{"formula": "ScTaCoRu", "sg": "P4mm", "xc": "DFT-r2SCAN", "permittivity at 633 nm (ε1)": 12, "permittivity at 633 nm (ε2)": 20}